Simulation summary

According to BEEF-vdW, Au2ZnAgPd4In4 (Cm) has a N(E) within ~0.4 eV of EF of 0.334 states/eV per atom.
At the r2SCAN+SOC level, Al3Cu2RhHf3 (No. 157) shows a N(E) within ~0.4 eV of EF of 0.568 states/eV per atom.
According to DFT (PBEsol), Sn2TaTi3 (No. 164) has a N(E) within ~0.4 eV of EF of 0.811 states/eV per atom.
At the r2SCAN+SOC level, Na at the Hf position in Ta3HfC2 (No. 164) (doped with 25% sodium) shows a N(E) within ~0.4 eV of EF of 0.494 states/eV per atom.
At the TM level, Sn3Pt12Ti (No. 123) shows a N(E) within ~0.4 eV of EF of 0.367 states/eV per atom.
According to DFT (PBEsol), a neutral Cu monovacancy in CuRhV6 (No. 200) (periodic cell with 32 atoms) has a N(E) within ~0.4 eV of EF of 1.100 states/eV per atom.
At the r2SCAN+D3(BJ) level, P substituting for S (next to 3 W) in WMoS2Te2 (P21/m) (1 in 8) shows a N(E) within ~0.4 eV of EF of 0.347 states/eV per atom.
At the DFT (PBEsol) level, AgWHf (No. 129) shows a N(E) within ~0.4 eV of EF of 0.468 states/eV per atom.
At the r2SCAN+SOC level, RhTa4Zr4 (No. 139) shows a N(E) within ~0.4 eV of EF of 1.203 states/eV per atom and a formation energy referenced to the I4/mmm phases of Zr8Rh and Ta8Rh of 186.8 meV atom⁻¹.
According to r2SCAN+SOC, Br substituting for Se (6-fold site) in Nb3Se4 (P63/m) (1 in 24) has a N(E) within ~0.4 eV of EF of 0.390 states/eV per atom.
At the WC level, Co at the Mn position in G-phase Al12Mn (1/4 substitution) shows a N(E) within ~0.4 eV of EF of 0.306 states/eV per atom.
At the HSE12 level, PtRhYSi2 (No. 119) shows a N(E) within ~0.4 eV of EF of 0.354 states/eV per atom.
According to DFT (r2SCAN), Mg5IrPd4 (P4/mmm) has a N(E) within ~0.4 eV of EF of 0.296 states/eV per atom.
According to DFT (r2SCAN), NbTi4C3N2 (No. 166) has a N(E) within ~0.4 eV of EF of 0.297 states/eV per atom.
At the DFT (r2SCAN) level, GaNbTiC (No. 186) shows a N(E) within ~0.4 eV of EF of 0.319 states/eV per atom.
At the hybrid DFT (HSE06) level, Y2AgCu4Ga3 (C222) shows a N(E) within ~0.4 eV of EF of 0.437 states/eV per atom.
At the MS-B86bl level, Li at the Au position in AuSrSi (No. 187) (1/8 substitution) shows a N(E) within ~0.4 eV of EF of 0.520 states/eV per atom.
At the rev-vdW-DF2 level, a neutral Ta vacancy (site 2 of 2) in HfTa2Nb3C6 (P3m1) (48-atom cell) shows a N(E) within ~0.4 eV of EF of 0.306 states/eV per atom.
According to DFT (PBEsol), Ta substituting for Zr (15-fold site) in Zr5Ge3 (P63/mcm) (5% Ta) has a N(E) within ~0.4 eV of EF of 0.571 states/eV per atom.
At the hybrid DFT (HSE06) level, Mo at the Ta position in IrRuTaSc (No. 216) (1/8 substitution) shows a N(E) within ~0.4 eV of EF of 0.614 states/eV per atom.
According to WC, Ir9Ti2Sc (No. 123) has a N(E) within ~0.4 eV of EF of 0.845 states/eV per atom.
According to rev-vdW-DF2, a neutral Co-on-Fe antisite in Co3FeMg2 (No. 166) (periodic cell with 24 atoms) has a N(E) within ~0.4 eV of EF of 1.116 states/eV per atom, an electron spin polarization in an energy window around EF of -50.84 %, a total spin moment per cell of 23.98 μB and a max. atomic spin moment ms of 2.363 μB.
At the hybrid DFT (HSE06) level, Pd at the Ge position in Y5Ge3 (No. 193) (1/12 substitution) shows a N(E) within ~0.4 eV of EF of 0.487 states/eV per atom.
According to mBEEF, a neutral Nb vacancy in NbCo4Al5 (P4/mmm) (40-atom cell) has a N(E) within ~0.4 eV of EF of 0.433 states/eV per atom.
According to DFT (PBEsol), Zr5ScFe4Cu2 (I4/mmm) (remark: doubtful: the average over energy may be far from the value at the Fermi level itself, and can even change the other way) has a N(E) within ~0.4 eV of EF of 0.773 states/eV per atom.
At the DFT (r2SCAN) level, Ni at the Co position (next to 9 Co and 3 Ir) in AgCo2Ir (No. 166) (doped with 6.25% nickel) shows a N(E) within ~0.4 eV of EF of 0.852 states/eV per atom, an electron spin polarization in an energy window around EF of -39.55 %, a total spin moment per cell of 29.62 μB and a max. atomic spin moment ms of 2.072 μB.
At the hybrid DFT (HSE06) level, a neutral H interstitial in CaPt4Ge2 (P42/mnm) (28-atom cell) shows a N(E) within ~0.4 eV of EF of 0.326 states/eV per atom.
According to DFT (r2SCAN), a neutral Pd monovacancy (next to 2 Co, 6 Ni and 5 Pd) in Ni5Pd2Co3 (No. 8) (periodic cell with 30 atoms) has a N(E) within ~0.4 eV of EF of 1.070 states/eV per atom, an electron spin polarization in an energy window around EF of -73.30 %, a total spin moment per cell of 30.19 μB and a max. atomic spin moment ms of 2.147 μB.
According to DFT (LDA), ordered Hf0.5Zr0.5N (No. 187) has a N(E) within ~0.4 eV of EF of 0.260 states/eV per atom.
At the DFT (PBEsol) level, a neutral C interstitial in Mg2Pt3Ga2 (R-3m) (28-atom cell) shows a N(E) within ~0.4 eV of EF of 0.294 states/eV per atom.
According to hybrid DFT (HSE06), a neutral N monovacancy (site 3 of 3) in Ti8N4O (No. 115) (periodic cell with 26 atoms) has a N(E) within ~0.4 eV of EF of 0.438 states/eV per atom.
According to DFT (PBEsol), Hg at the Au position (next to 2 Au, 3 In and 4 Sb) in In3Au4Sb (No. 25) (1/16 substitution) has a N(E) within ~0.4 eV of EF of 0.333 states/eV per atom.